Within PBE0-D3(BJ)//ωB97X-D3(BJ), the gas-phase oxidative addition Ir(hfac)(CO) + N2H4 → Ir(hfac)(NH2)2(CO) (hfac: hexafluoroacetylacetonate) (remark: the same calculation in ωB97M-V missed its lab check on activation energies; spin-contaminated) is found to have a ΔH‡ (298 K, singlet path, vs. separated reactants) of -20.5 kJ mol⁻¹. Within G0W0@ωB97X-D3(BJ)//ωB97X-D3(BJ), gaseous HfMe3 (name: trimethylhafnium) (remark: not checked against measurements) is found to have an ionization energy of occupied level 7, counted from the highest, degenerate levels grouped of 39.6 eV. Within HISS, Cr_La in hexagonal La2O3 (#164) (spin magnetic moments of 2 and 3 μB in charge states +1 and 0, respectively) (remark: the host also self-traps holes; such values missed their lab check) is found to have a classical (Franck-Condon) emission energy for radiative hole capture at charge 0 of 1.25 eV and a vertical excitation energy from the VBM to the defect level, initial charge state +1 of 4.83 eV. The C_O-K_i associate in α-quartz SiO2 (#154) (charge 0, spin 1/2, about C1 symmetry, nucleus: K with 8 O at 2.48 to 3.01 Å, part of the defect, 4.96 Å from the atom with the most spin) was studied in DD-PBE0 on HSE06 geometries, where its spin density integrated over the atom's Voronoi cell equals 0.000 electrons. Within DD-r2SCAN, the Sb_Sn-V_O associate in tetragonal rutile SnO2 (most favourable atomic arrangement for each defect charge) (remark: not checked against measurements) is found to have a relaxation volume of the defect with charge +1, electron chemical potential at the VBM of 0.1 Å³, an Ω_rel for q = +1 with E_F at the conduction-band minimum of 8.7 Å³, a sensitivity of the defect formation energy to biaxial tensile strain in the (001) plane, charge state +1, electron chemical potential at the VBM of -31 meV/% and a slope of defect formation energy vs. tensile strain, uniaxial stress along [100], charge +1, Fermi level at the valence band edge of -6 meV/%. a SiH2I2 surface species on the silicon termination of C54-TiSi2(111) with CH3 preadsorbed at an areal density of 10.3 nm⁻² (A = 1.36 nm²) was studied in optB88-vdW//rev-vdW-DF2 (remark: the same calculation in rev-vdW-DF2 missed its lab check on clean surfaces; the surface itself rearranges; the layer rearranges into a lower form than its reference; the layer has a lower arrangement that the search missed; may include a further rebuilding of the surface), where its adsorption energy E_ads (negative = bound) equals -0.60 eV. Within harmonic transition-state theory on optB88-vdW//rev-vdW-DF2, Rh(CH2CHCH2)3* dissociation into Rh(CH2CHCH2)2* and CH2CHCH2* on Rh(211) with 7.3 preadsorbed CO per nm² (A = 1.78 nm²) (remark: the same calculation in rev-vdW-DF2 missed its lab check on clean surfaces' barriers; an adsorbed state may be short-lived; may be too fast, as any rise to the separated fragments isn't counted) is found to have a lg(k_fwd/s⁻¹) at 200 °C of 12.3, a lg(k_fwd/s⁻¹) at 300 °C of 12.4 and a lg(k_fwd/s⁻¹) at 400 °C of 12.4. Sb on Si's site near the interface of SiO2 on Si0.75Ge0.25(001) strained to Si (d = 1.7 Å from interface 1 into a-SiO2, local coordination 4 × O) was studied in DFT (r2SCAN) (remark: one site in one model; includes a wider rearrangement of the stack; the same calculation in HSE06 missed its lab check), where its effective correlation energy U for defect charge q = 0 equals 0.63 eV.